Within r2SCAN, the (100) face of GeSi2C2Sn [I-4m2] (6.9 Å film) is found to have a DOS within ~0.2 eV of EF of 0.215 states/eV per atom.
Within PBE+D3(BJ), ZrPtSe2Te2 [Pm] (remark: doubtful) is found to have a DOS within ~0.2 eV of EF of 0.153 states/eV per atom.